First-principles data

With SevenNet-l3i5+D3(BJ) (machine-learned potential), we obtain for monoclinic Sb₆SSe₂Te₆ [Cm] a volume of 28.9 Å³ per atom.
Calculations on monoclinic Ga₃Al₂BAsSb₅ [Cm] with DFT-LDA yield an energy of formation of -0.01 eV per atom.
With MEAM (force field), we obtain for monoclinic Co₃Ni₂ [C2/m] a shear modulus (Hill average) of 86.61 GPa, a Young's modulus (Hill average) of 227.1 GPa, a Poisson's ratio (Hill average) of 0.311, a longitudinal speed of sound in a polycrystal of 5.975 km/s, a transverse speed of sound in a polycrystal of 3.128 km/s and an elastic Debye temperature of 467.9 K.
Calculations on a two-dimensional (2D) nanosheet of hexagonal MoPI [P6₃mc] (1 layer) with DFT-LDA (remark: doubtful: it includes the strain energy of another functional's geometry) yield an energy of formation of -0.05 eV per atom.
With rVV10, we obtain for Sb substituting for Mo in WMoS2Te2 [Cm] (1 in 6) (remark: doubtful: the moment doesn't fit the electron count, so bands are partly filled on this k-mesh) a net spin moment of the cell of 0.791 μB and a largest spin moment on one atom of 0.182 μB.
Calculations on a neutral In vacancy in InGa2AlO6 [R3] (40-atom cell) with GGA-PBEsol yield a mean outward shift of the defect site's first shell of neighbours of 0.108 Å and a largest shift of a host atom of 0.329 Å.
With MACE-MPA-0 (machine-learned potential), we obtain for the (11-20) surface of Ga2AlP3 [P3m1] (5.8 Å film) a surface energy of 0.77 J/m².
With PBE+rVV10L, we obtain for the neutral point defect V_S (site 3 of 4) in trigonal InGa₃S₄ [P3m1] (32-atom cell, from the pure elements) (remark: doubtful: it includes the strain energy of another functional's geometry) a defect formation energy of 3.00 eV.